First-principles data

SiClN(CH$_{3}$)$_{2}$ adsorbed on Ni-terminated δ-Ni$_{2}$Si(100) (axes b < a < c) was studied in rev-vdW-DF2, where its net charge of the adsorbed species by Bader analysis equals 0.18 e, its adsorption-induced work function change at a coverage of one adsorbate per 1.05 nm² equals -0.54 eV and its highest harmonic wavenumber of the adsorbate equals 3051 cm⁻¹. Mo(N(CH3)2)4 adsorbed on Mo(110) precovered with 11.4 H per nm² (1.75 nm² cell) was studied in rev-vdW-DF2, where its net charge of the adsorbed species by Bader analysis equals -0.31 e, its adsorption-induced work function change equals -1.39 eV and its highest harmonic wavenumber of the adsorbate equals 3111 cm⁻¹. Within rev-vdW-DF2, AlH(CH$_{3}$) surface species on an Al$_{3}$Ti(110) slab with aluminum termination is found to have a net charge of the adsorbed species by Bader analysis of -0.55 e, an adsorption-induced work function change at a coverage of one adsorbate per 1.4 nm² of -0.01 eV and a highest harmonic wavenumber of the adsorbate of 3009 cm⁻¹. SiF$_{4}$ adsorbed on the Ir(211) surface precovered with 16.4 × 10^14 Si atoms/cm² (1.09 nm² cell) was studied in rev-vdW-DF2 (remark: the surface itself rearranges; the layer rearranges into a lower form than its reference; the layer is metastable), where its net charge of the adsorbed species by Bader analysis equals -0.06 e, its adsorption-induced work function change equals -0.01 eV and its highest harmonic wavenumber of the adsorbate equals 983 cm⁻¹. aniline adsorbed on bare monoclinic WO3(001) (coverage 0.92 per nm², intact) was studied in r²SCAN+rVV10, where its net charge of the adsorbed species by Bader partitioning equals 0.15 e and its change in vacuum level on adsorption equals -0.64 eV. Within r²SCAN+rVV10, GaMe3 adsorbed on aminated monoclinic HfO2(001), with 3.8 bridging NH2 and 3.8 bridging OH per nm² (coverage 0.95 per nm², intact) (remark: the surface is metastable, as it has a lower form) is found to have a net charge of the adsorbed species by Bader partitioning of -0.06 e and a change in vacuum level on adsorption of 0.67 eV. Within r²SCAN+rVV10, NH$_{3}$ on an unpassivated Si$_{0.5}$Ge$_{0.5}$(100) film surface, buckled dimers, primitive (2×2) reconstruction (coverage 0.82 per nm², intact) (remark: one random arrangement of the alloy) is found to have a net charge of the adsorbed species by Bader partitioning of 0.01 e and a change in vacuum level on adsorption of -0.77 eV. Within rev-vdW-DF2, Ta(CH3O)2(NH3) adsorbed on N-terminated ε-TaN(10-11) is found to have a net charge of the adsorbed species by Bader analysis of 0.71 e, an adsorption-induced work function change at a coverage of one adsorbate per 1.12 nm² of -1.16 eV and a highest harmonic wavenumber of the adsorbate of 3416 cm⁻¹. Within rev-vdW-DF2, CCHCHCO(ads) on W(110) is found to have a net charge of the adsorbed species by Bader analysis of -2.11 e, an adsorption-induced work function change at a coverage of one adsorbate per 1.14 nm² of -0.33 eV and a highest harmonic wavenumber of the adsorbate of 3058 cm⁻¹. Se(SiMe3)2 adsorbed on hydroxylated α-Al2O3(0001), with 15.3 bridging OH per nm² (coverage 0.73 per nm², intact) was studied in r²SCAN+rVV10, where its net charge of the adsorbed species by Bader partitioning equals 0.03 e and its change in vacuum level on adsorption equals -0.17 eV. Within rev-vdW-DF2, N$_{2}$H$_{4}$ adsorbed on the Rh(111) surface precovered with 6.0 × 10^14 Cl atoms/cm² (1.01 nm² cell) is found to have a net charge of the adsorbed species by Bader analysis of 0.36 e, an adsorption-induced work function change of -0.58 eV and a highest harmonic wavenumber of the adsorbate of 3362 cm⁻¹. Si-terminated hexagonal MoSi$_{2}$(10$\bar{1}$1) with adsorbed SiCl$_{3}$ was studied in rev-vdW-DF2, where its net charge of the adsorbed species by Bader analysis equals -0.26 e, its adsorption-induced work function change at a coverage of one adsorbate per 1.07 nm² equals 0.32 eV and its highest harmonic wavenumber of the adsorbate equals 527 cm⁻¹.